r2SCAN+rVV10 run on AgAl₂CuS₄ (I4̄2m, tetragonal) finished: shear modulus = 27 GPa, Young's modulus = 73 GPa
r2SCAN run on Rh₂Si₂Tb (I4/mmm, tetragonal) finished: shear modulus = 97 GPa, Young's modulus = 244 GPa
r2SCAN+rVV10 run on AuInTe2 (I-42d) finished: shear modulus = 15 GPa, Young's modulus = 42 GPa
r2SCAN run on Gd3Tl5 (Cmcm) finished: shear modulus = 23 GPa, Young's modulus = 60 GPa
r2SCAN run on Si₂Te (Cmcm, orthorhombic) finished: shear modulus = 18 GPa, Young's modulus = 44 GPa
r2SCAN run on NaO₆WYZn (P2₁, monoclinic) finished: shear modulus = 59 GPa, Young's modulus = 155 GPa
r2SCAN run on Ba2SrV2O8 (R3m) finished: shear modulus = 32 GPa, Young's modulus = 84 GPa
r2SCAN+rVV10 run on Hg₃SSe₄Zn₂ (Imm2, orthorhombic) finished: shear modulus = 18 GPa, Young's modulus = 49 GPa
r2SCAN+rVV10 run on lizardite (H₄Mg₃O₉Si₂) (P31m, trigonal) finished: shear modulus = 36 GPa, Young's modulus = 93 GPa [experiment: H4Mg3O9Si2 (chrysotile): Young's modulus = 160 GPa (asbestos fibres, tensile, along fibre axis)]
r2SCAN+U run on MgMo₂O₅ (Cmcm, orthorhombic) finished: shear modulus = 60 GPa, Young's modulus = 160 GPa
r2SCAN+rVV10 run on Pb₄S₄SnTe (R3m, rhombohedral) finished: shear modulus = 31 GPa, Young's modulus = 78 GPa
r2SCAN+D4 run on alpha-TiNBr (Pmmn) finished: shear modulus = 32 GPa, Young's modulus = 78 GPa